Computed values

1. monoclinic HfO2 (space group P21/c), interstitial Ni, charge +3, spin 1/2, about C1 symmetry, nucleus: O with 1 Ni at 1.83 Å and 3 Hf at 2.18 to 2.22 Å, 1.83 Å from the atom with the most spin, the higher in isotropic coupling's size of 2 such: HSE06 hybrid DFT ¹⁷O principal hyperfine coupling constant (smallest in magnitude) 1.80 MHz, ¹⁷O HFC principal value A_ii (second largest in magnitude) -6.85 MHz, largest-magnitude principal value of the ¹⁷O hyperfine tensor -8.39 MHz, A_iso^core(¹⁷O) -3.65 MHz
2. alpha-quartz SiO2 (space group P3221), N on O's site, charge 0, spin 1/2, about C1 symmetry, nucleus: O with 2 Si at 1.61 to 1.62 Å, 2.67 Å from the atom with the most spin: HSE06 hybrid DFT ¹⁷O principal hyperfine coupling constant (smallest in magnitude) 1.50 MHz, ¹⁷O HFC principal value A_ii (second largest in magnitude) 1.70 MHz, largest-magnitude principal value of the ¹⁷O hyperfine tensor -9.58 MHz, A_iso^core(¹⁷O) 2.75 MHz